Computed values

| compound | case | theory | remark | d(Al–C) [Å] | shortest Al(adsorbate)–O(surface) bond length [Å] | d_max(Al–O) to the surface [Å] | height above the topmost non-hydrogen atom of the adsorbate-free surface [Å] |
|---|---|---|---|---|---|---|---|
| hydroxyl-terminated hexagonal La2O3(0001) with a surface OH density of 10.0 nm⁻² | Al atom (in C2H5Al; bonded to C, and to 3 O of the surface) of the adsorbed product of the step O-H* + O-AlEt2* → (O)2AlEt* + C2H6 (earlier: AlEt3 monomer binds at O-H and loses Et as C2H6), coverage 0.83 per nm² | r2SCAN+rVV10 | one of several forms of this termination; the surface is metastable, as it has a lower form; the product may have lower forms | 1.97 | 1.77 | 1.81 | 0.6 |